Q: What does HSE give for the (110) surface of RbKCdO2 (I4mm) (11.3 Å film)?
A: The γ$_{surf}$ is 0.14 J m⁻².